[HSE06] N2O14S3 (Cc): calculated energy band gap = 4.03 eV